Computed values

Calculations on a Ti atom (bonded to 4 I, and to 2 O of the surface) of intact adsorbed TiI4 on am-HfO$_2$ with a surface OH concentration of 6.7 per nm² (coverage 0.84 × 10¹⁴ cm⁻²) with r2SCAN ΔSCF on r2SCAN+rVV10 geometries (remark: not checked against measurements; one small patch, and a learned potential made the glass; less sure, as electrons probably drifted into a level that the hole pulls down; less sure for a transition metal in a compound) yield a core-level Ti 2p3/2 binding-energy shift (relative to Ti bonded to 4 I in gaseous titanium tetraiodide) of -1.35 eV and a final-state (screening) part of the Ti 2p3/2 shift (relative to Ti bonded to 4 I in gaseous titanium tetraiodide) of -1.02 eV.